## Pb2Sb2S3Po2 (P-3m1)
HSE06 results
remark: doubtful: it includes the strain energy of another functional's geometry
formation energy per atom: -0.31 eV/atom

## Cs3InF6 (I4/mmm)
LDA results
formation energy per atom: -2.85 eV/atom

## Y2Ru3Cu (R-3m)
PBEsol results
formation energy per atom: -0.25 eV/atom

## SrScS2 (Imma), C2/m order
PET-OMat-S (machine-learned potential) results
formation energy per atom: -1.87 eV/atom

## Sn2H6Cl5SeTa (Cmc21)
PET-MAD-S 1.6+D3(BJ) (machine-learned potential) results
formation energy per atom: -0.55 eV/atom

## CO2-III (Cmce)
r²SCAN results
remark: doubtful: it includes the strain energy of another functional's geometry
formation energy per atom: -1.35 eV/atom

## CoNiV2P4 (P-3m1)
SevenNet-l3i5 (machine-learned potential) results
formation energy per atom: -0.62 eV/atom

## K4ZnAsP (R3m)
LDA results
remark: doubtful: it includes the strain energy of another functional's geometry
formation energy per atom: -0.43 eV/atom

## Nb5Ni (P4/mmm)
HSE06 results
remark: doubtful: it includes the strain energy of another functional's geometry
formation energy per atom: 0.00 eV/atom

## FeAsP (P2/m)
r²SCAN results
formation energy per atom: -0.25 eV/atom

## CaMgYTaO6 (F-43m)
AM05 results
remark: doubtful: it includes the strain energy of another functional's geometry
formation energy per atom: -2.97 eV/atom

## Pb4SnSTe2Se2 (C2/m)
SevenNet-0 (machine-learned potential) results
formation energy per atom: -0.47 eV/atom

## RuCo3Ni2 (Amm2)
LDA results
remark: doubtful: it includes the strain energy of another functional's geometry
formation energy per atom: 0.08 eV/atom

## Co3PtCu4 (P2/m)
PBEsol results
formation energy per atom: 0.09 eV/atom

## TaW7 (Immm)
HSE06 results
formation energy per atom: -0.06 eV/atom

## BaPt2Ge (P63/mmc)
LDA results
remark: doubtful: it includes the strain energy of another functional's geometry
formation energy per atom: -0.68 eV/atom